compound  case  theory  remark  result
non-crystalline In-Ga oxide of metal composition In:Ga = 3:1  O atom (bonded to 2 In and 1 Ga; 2.70 Å from the defect) at an O vacancy holding two H (charge 0; as two H on metals; the missing O was bonded to 2 In and 2 Ga; nearest metals Ga at 2.1 Å, In at 2.1 Å, Ga at 2.2 Å, In at 2.5 Å and Ga at 3.3 Å)  r2SCAN  not checked against measurements; a learned potential made the glass; with the core hole its sign may differ  initial-state O 1s binding-energy shift (relative to its element's mean in the defect-free film) -0.53 eV; initial-state O 1s binding-energy shift (relative to the same atom without the defect) 0.04 eV
amorphous InGaZnO_x (In/Ga/Zn molar ratio 2/1/2)  O atom (neighbours Ga at 1.80 Å (which has 4 O), Zn at 1.91 Å (4 O), Zn at 1.94 Å (4 O); 3.54 Å from the defect) at an O vacancy (charge +2; the missing O was bonded to 1 In and 3 Zn; nearest metals Zn at 1.8 Å, Zn at 2.7 Å, In at 3.1 Å, Zn at 3.5 Å and Ga at 3.6 Å)  r2SCAN  not checked against measurements; a learned potential made the glass; includes a lasting rearrangement of the glass; without the cell's charged background, about 0.2 eV higher per unit of positive charge; with the core hole its sign may differ  initial-state O 1s binding-energy shift (relative to its element's mean in the defect-free film) -0.36 eV; initial-state O 1s binding-energy shift (relative to the same atom without the defect) -1.21 eV
amorphous InGaZnO_x (In/Ga/Zn molar ratio 5/1/3)  O atom (bonded to 1 In and 3 Zn; 3.05 Å from the defect) at an O vacancy holding one H (charge -1; as H on metal; the missing O was bonded to 2 In, 1 Ga and 1 Zn; nearest metals Ga at 2.0 Å, In at 2.2 Å, In at 2.2 Å, Zn at 2.3 Å and In at 3.4 Å)  r2SCAN  not checked against measurements; a learned potential made the glass; it may ionize in a larger cell; metals trap two of the electrons, and in HSE06 such forms are almost never as stable as charge +1; without the cell's charged background, about 0.2 eV higher per unit of positive charge; with the core hole its sign may differ  initial-state O 1s binding-energy shift (relative to its element's mean in the defect-free film) -0.49 eV; initial-state O 1s binding-energy shift (relative to the same atom without the defect) -0.22 eV
amorphous InGaZnO4 of low density (5.24 g/cm³)  O atom (bonded to 2 In and 1 Zn; 3.89 Å from the defect) at an O vacancy (charge +2; the missing O was bonded to 1 In, 1 Ga and 1 Zn; nearest metals In at 2.6 Å, Zn at 2.9 Å and Zn at 3.4 Å)  r2SCAN  not checked against measurements; a learned potential made the glass; includes a lasting rearrangement of the glass; without the cell's charged background, about 0.2 eV higher per unit of positive charge; with the core hole its sign may differ  initial-state O 1s binding-energy shift (relative to its element's mean in the defect-free film) -0.48 eV; initial-state O 1s binding-energy shift (relative to the same atom without the defect) 0.26 eV
amorphous In-Ga-Zn oxide (In:Ga:Zn = 1:1:2)  O atom (bonded to 1 In, 1 Ga and 1 Zn; 3.76 Å from the defect) at interstitial H (charge -1; as a hydroxyl; nearest metals In at 2.5 Å, In at 2.6 Å, In at 2.8 Å, Zn at 2.8 Å and Ga at 3.0 Å)  r2SCAN  not checked against measurements; a learned potential made the glass; metals trap two of the electrons, and in HSE06 such forms are almost never as stable as charge +1; includes a lasting rearrangement of the glass; without the cell's charged background, about 0.2 eV higher per unit of positive charge; with the core hole its sign may differ  initial-state O 1s binding-energy shift (relative to its element's mean in the defect-free film) -0.34 eV; initial-state O 1s binding-energy shift (relative to the same atom without the defect) 0.09 eV
non-crystalline In-Ga oxide of metal composition In:Ga = 1:1  O atom (bonded to 2 In and 1 Ga; 2.65 Å from the defect) at an O vacancy holding one H (charge -1; as H on metal; the missing O was bonded to 3 In and 1 Ga; nearest metals In at 2.0 Å, Ga at 2.1 Å, In at 2.2 Å, In at 2.4 Å and Ga at 3.2 Å)  r2SCAN  not checked against measurements; a learned potential made the glass; it may ionize in a larger cell; metals trap two of the electrons, and in HSE06 such forms are almost never as stable as charge +1; without the cell's charged background, about 0.2 eV higher per unit of positive charge; with the core hole its sign may differ  initial-state O 1s binding-energy shift (relative to its element's mean in the defect-free film) -0.23 eV; initial-state O 1s binding-energy shift (relative to the same atom without the defect) -0.05 eV
Ga₂O₃ in the amorphous phase  O atom (bonded to 3 Ga; 2.65 Å from the defect) at an O vacancy holding one H (charge -1; as H on metal; the missing O was bonded to 3 Ga; nearest metals Ga at 1.3 Å, Ga at 1.8 Å, Ga at 2.5 Å, Ga at 3.0 Å and Ga at 3.1 Å)  r2SCAN  not checked against measurements; a learned potential made the glass; metals trap two of the electrons, and in HSE06 such forms are almost never as stable as charge +1; without the cell's charged background, about 0.2 eV higher per unit of positive charge; with the core hole its sign may differ  initial-state O 1s binding-energy shift (relative to its element's mean in the defect-free film) 0.02 eV; initial-state O 1s binding-energy shift (relative to the same atom without the defect) 0.15 eV
amorphous In-Ga-Zn oxide (In:Ga:Zn = 1:2:1)  O atom (bonded to 2 In and 1 Ga; 2.99 Å from the defect) at interstitial H (charge +1; as a hydroxyl; nearest metals In at 2.7 Å, Ga at 2.9 Å, In at 2.9 Å, Ga at 3.2 Å and Ga at 3.3 Å)  r2SCAN  not checked against measurements; a learned potential made the glass; includes a lasting rearrangement of the glass; without the cell's charged background, about 0.2 eV higher per unit of positive charge; with the core hole its sign may differ  initial-state O 1s binding-energy shift (relative to its element's mean in the defect-free film) -0.22 eV; initial-state O 1s binding-energy shift (relative to the same atom without the defect) 0.12 eV
non-crystalline In-Zn oxide of metal composition In:Zn = 5:1  O atom (bonded to 3 In and 1 Zn; to 4 In and 1 Zn without the defect; 2.93 Å from the defect) at interstitial H (charge -1; as a hydroxyl; nearest metals Zn at 2.4 Å, Zn at 2.5 Å, In at 2.7 Å, In at 2.7 Å and In at 3.5 Å)  r2SCAN  not checked against measurements; a learned potential made the glass; it may ionize in a larger cell; metals trap two of the electrons, and in HSE06 such forms are almost never as stable as charge +1; includes a lasting rearrangement of the glass; without the cell's charged background, about 0.2 eV higher per unit of positive charge; with the core hole its sign may differ  initial-state O 1s binding-energy shift (relative to its element's mean in the defect-free film) -0.42 eV; initial-state O 1s binding-energy shift (relative to the same atom without the defect) -0.25 eV
non-crystalline Ga-Zn oxide of metal composition Ga:Zn = 1:2  O atom (bonded to 1 Ga and 2 Zn; 2.75 Å from the defect) at an O vacancy (charge 0; the missing O was bonded to 2 Ga and 1 Zn; nearest metals Ga at 1.5 Å, Ga at 1.6 Å, Zn at 2.0 Å, Zn at 2.7 Å and Zn at 3.6 Å)  r2SCAN  not checked against measurements; a learned potential made the glass; with the core hole its sign may differ  initial-state O 1s binding-energy shift (relative to its element's mean in the defect-free film) -0.53 eV; initial-state O 1s binding-energy shift (relative to the same atom without the defect) -0.03 eV
amorphous In-Ga-Zn oxide (In:Ga:Zn = 2:1:1)  O atom (neighbours Ga at 1.86 Å (which has 4 O), Zn at 1.92 Å (4 O), In at 2.14 Å (6 O)), defect-free, quenched sample 6  r2SCAN  not checked against measurements; a learned potential made the glass  initial-state O 1s binding-energy shift (relative to its element's mean in the defect-free film) -0.13 eV
amorphous InGaZnO_x (In/Ga/Zn molar ratio 5/1/6)  O atom (bonded to 1 In, 1 Ga and 2 Zn; 3.86 Å from the defect) at an O vacancy (charge +2; the missing O was bonded to 2 In and 2 Zn; nearest metals In at 2.2 Å, Zn at 2.2 Å, Zn at 2.2 Å, In at 2.3 Å and Zn at 3.6 Å)  r2SCAN  not checked against measurements; a learned potential made the glass; includes a lasting rearrangement of the glass; without the cell's charged background, about 0.2 eV higher per unit of positive charge; with the core hole its sign may differ  initial-state O 1s binding-energy shift (relative to its element's mean in the defect-free film) 0.15 eV; initial-state O 1s binding-energy shift (relative to the same atom without the defect) -0.17 eV
amorphous In-Ga-Zn oxide (In:Ga:Zn = 10:1:1)  O atom (bonded to 4 In; 3.80 Å from the defect) at interstitial H (charge -1; as H on metal; nearest metals In at 1.8 Å, In at 2.1 Å, In at 2.8 Å, In at 2.8 Å and In at 2.8 Å)  r2SCAN  not checked against measurements; a learned potential made the glass; usually not the lowest form at this charge; without the cell's charged background, about 0.2 eV higher per unit of positive charge; with the core hole its sign may differ  initial-state O 1s binding-energy shift (relative to its element's mean in the defect-free film) -0.34 eV; initial-state O 1s binding-energy shift (relative to the same atom without the defect) -0.30 eV
amorphous In2O3  O atom (bonded to 4 In; 2.58 Å from the defect) at an O vacancy holding two H (charge +2; as one H on metal and a hydroxyl; the missing O was bonded to 4 In; nearest metals In at 2.0 Å, In at 2.3 Å, In at 2.4 Å, In at 3.0 Å and In at 3.7 Å)  r2SCAN  not checked against measurements; a learned potential made the glass; without the cell's charged background, about 0.2 eV higher per unit of positive charge; with the core hole its sign may differ  initial-state O 1s binding-energy shift (relative to its element's mean in the defect-free film) -0.28 eV; initial-state O 1s binding-energy shift (relative to the same atom without the defect) 0.00 eV
amorphous InGaZnO_x (In/Ga/Zn molar ratio 4/2/3)  O atom (bonded to 2 In and 1 Ga; 3.10 Å from the defect) at interstitial H (charge -1; as a hydroxyl; nearest metals Zn at 2.5 Å, Zn at 2.5 Å, In at 2.6 Å, In at 2.9 Å and In at 3.0 Å)  r2SCAN  not checked against measurements; a learned potential made the glass; it may ionize in a larger cell; metals trap two of the electrons, and in HSE06 such forms are almost never as stable as charge +1; without the cell's charged background, about 0.2 eV higher per unit of positive charge; with the core hole its sign may differ  initial-state O 1s binding-energy shift (relative to its element's mean in the defect-free film) -0.64 eV; initial-state O 1s binding-energy shift (relative to the same atom without the defect) -0.96 eV
non-crystalline In-Ga oxide of metal composition In:Ga = 2:1  O atom (bonded to 1 In and 2 Ga; 3.65 Å from the defect) at interstitial H (charge +1; as a hydroxyl; nearest metals In at 2.5 Å, In at 2.6 Å, Ga at 2.6 Å, In at 2.6 Å and In at 2.7 Å)  r2SCAN  not checked against measurements; a learned potential made the glass; without the cell's charged background, about 0.2 eV higher per unit of positive charge; with the core hole its sign may differ  initial-state O 1s binding-energy shift (relative to its element's mean in the defect-free film) -0.68 eV; initial-state O 1s binding-energy shift (relative to the same atom without the defect) 0.07 eV
amorphous InGaZnO_x (In/Ga/Zn molar ratio 2/2/1)  O atom (bonded to 1 In, 2 Ga and 1 Zn; 3.48 Å from the defect) at interstitial H (charge -1; as H on metal; nearest metals In at 1.8 Å, Ga at 1.9 Å, Zn at 3.3 Å, In at 3.4 Å and In at 3.4 Å)  r2SCAN  not checked against measurements; a learned potential made the glass; usually not the lowest form at this charge; includes a lasting rearrangement of the glass; without the cell's charged background, about 0.2 eV higher per unit of positive charge; with the core hole its sign may differ  initial-state O 1s binding-energy shift (relative to its element's mean in the defect-free film) -0.16 eV; initial-state O 1s binding-energy shift (relative to the same atom without the defect) -0.38 eV
amorphous InGaZnO_x (In/Ga/Zn molar ratio 1/3/2)  O atom (bonded to 1 In, 1 Ga and 2 Zn; 3.53 Å from the defect) at interstitial H (charge +1; as a hydroxyl; nearest metals Ga at 2.4 Å, Zn at 2.5 Å, Zn at 2.8 Å, Zn at 2.9 Å and Zn at 2.9 Å)  r2SCAN  not checked against measurements; a learned potential made the glass; without the cell's charged background, about 0.2 eV higher per unit of positive charge; with the core hole its sign may differ  initial-state O 1s binding-energy shift (relative to its element's mean in the defect-free film) -0.27 eV; initial-state O 1s binding-energy shift (relative to the same atom without the defect) 0.03 eV
amorphous InGaZnO_x (In/Ga/Zn molar ratio 2/3/1)  O atom (bonded to 2 In and 1 Ga; 3.56 Å from the defect) at interstitial H (charge +1; as a hydroxyl; nearest metals Ga at 2.6 Å, In at 2.6 Å, Ga at 2.7 Å, In at 2.8 Å and In at 3.0 Å)  r2SCAN  not checked against measurements; a learned potential made the glass; without the cell's charged background, about 0.2 eV higher per unit of positive charge; with the core hole its sign may differ  initial-state O 1s binding-energy shift (relative to its element's mean in the defect-free film) 0.37 eV; initial-state O 1s binding-energy shift (relative to the same atom without the defect) 0.13 eV
amorphous InGaZnO_x (In/Ga/Zn molar ratio 3/1/2)  O atom (bonded to 1 In, 1 Ga and 2 Zn; 2.50 Å from the defect) at an O vacancy holding two H (charge 0; as two H on metals; the missing O was bonded to 1 In, 1 Ga and 2 Zn; nearest metals Zn at 1.9 Å, Ga at 1.9 Å, Zn at 2.2 Å, In at 2.8 Å and Ga at 3.4 Å)  r2SCAN  not checked against measurements; a learned potential made the glass; with the core hole its sign may differ  initial-state O 1s binding-energy shift (relative to its element's mean in the defect-free film) 0.23 eV; initial-state O 1s binding-energy shift (relative to the same atom without the defect) -0.14 eV
amorphous InGaZnO_x (In/Ga/Zn molar ratio 4/1/1)  O atom (bonded to 2 In and 1 Ga; to 3 In and 1 Ga without the defect; 2.72 Å from the defect) at an O vacancy holding one H (charge +1; as H on metal; the missing O was bonded to 1 In and 2 Ga; nearest metals Ga at 1.8 Å, In at 2.3 Å, Ga at 2.7 Å, In at 3.6 Å and In at 3.6 Å)  r2SCAN  not checked against measurements; a learned potential made the glass; without the cell's charged background, about 0.2 eV higher per unit of positive charge; with the core hole its sign may differ  initial-state O 1s binding-energy shift (relative to its element's mean in the defect-free film) 0.15 eV; initial-state O 1s binding-energy shift (relative to the same atom without the defect) -0.06 eV